* Cu₄AgZr (space group #216): HSE (remark: doubtful: it includes the strain energy of another functional's geometry) E_f -0.13 eV per atom
* Al₄CuAg₂ (space group #123): OFR2 density of states N(E) averaged over approximately EF ± 0.2 eV 0.281 states/eV per atom
* AlNi₂La₂ (space group #71): GGA-PBEsol density 6.995 g/cm³, average nearest-neighbor distance ⟨dNN⟩ 2.701 Å, unit-cell edge length a 4.279 Å, b-axis lattice constant 5.471 Å, unit-cell parameter c 8.562 Å, average of the 15 shortest interatomic distances from the La site 3.261 Å
* LaOs2Al2B (space group P4/mmm): PET-OMat-S (machine-learned potential) modulus of rigidity (Hill average) 97.86 GPa, isotropic Young's modulus in the Voigt–Reuss–Hill (VRH) scheme 239.3 GPa, elastic stiffness coefficient c11 363.2 GPa, elastic stiffness coefficient c12 76.38 GPa, elastic stiffness coefficient c13 52.05 GPa, elastic stiffness coefficient c33 239.1 GPa
* AlRu₃NbTi (space group #38): HSE E_f -0.90 eV per atom
* La₂Ca₂O₂S₃ (space group #12): GGA-PBEsol (remark: doubtful: it relaxed to a cell whose proportions differ from the given one's by over 8%; without LO-TO splitting) highest-frequency Γ mode without LO–TO splitting 535 cm-1
* Sc₃La₂P₄As (space group #44), +2.4% (010) biaxial strain, out-of-plane dimension fixed: GGA-PBEsol lowest optical-branch frequency at the BZ center (negative for an imaginary mode) 61.53 cm-1
* Nb₂WC₃ (space group #38), keeping the WMo₂C₃ lattice: GGA-PBEsol electrical resistivity at 300 K 28.5 micro-ohm cm
* SiSSe (space group Ima2), +2% biaxial strain in the (010) plane: r²SCAN+rVV10 (remark: doubtful: it relaxed to a cell whose proportions differ from the given one's by over 8%) strain energy per atom 3.510 meV atom⁻¹, avg. in-plane stress (+ = tension) 1.068 GPa
* GaNiO₃ (space group #194), +1% (11-20) biaxial strain, out-of-plane dimension fixed: r²SCAN lowest optical-branch frequency at the BZ center (negative for an imaginary mode) 65.99 cm-1
* Zn₅Mg₃S₇Se (space group #156): r²SCAN+SOC E_f -1.21 eV per atom
* PdSnSb (space group F-43m): r²SCAN density of states N(E) averaged over approximately EF ± 0.2 eV 0.546 states/eV per atom, mean magnitude of the group velocity on the Fermi surface 7.803 10⁵ m/s
* open-framework silicon (Si24), -0.5% isotropic strain within the (010) plane: SevenNet-0 (machine-learned potential) strain energy per atom 0.395 meV atom⁻¹, avg. in-plane stress (+ = tension) -0.567 GPa
* InGa3NAs3 (space group Pm), +2% biaxial strain in the (010) plane: SevenNet-0 (machine-learned potential) strain energy per atom 4.382 meV atom⁻¹, avg. in-plane stress (+ = tension) 1.575 GPa
* Li₂NaKTe₂ (space group #99): PET-MAD-S 1.6 (machine-learned potential) elastic stiffness coefficient c44 10.64 GPa, Poisson's ratio (Voigt–Reuss–Hill average) 0.269, longitudinal wave velocity of the polycrystalline aggregate 3.480 km s⁻¹, transverse acoustic velocity vT in polycrystalline form 1.957 km s⁻¹, ΘD (elastic) 214.6 K
* ScNbC2 (space group R-3m): PET-OMat-S (machine-learned potential) E_f -0.62 eV per atom